Simulation summary

Compound  Theory  Remark  Minimum energy thermochemically required for the reaction at 0 K [eV]
gas-phase dissociative electron attachment e⁻ + SiCl2(OMe2) → SiCl(OMe2) + Cl⁻  CCSD(T)//ωB97X-D3(BJ)  not checked against measurements  0.88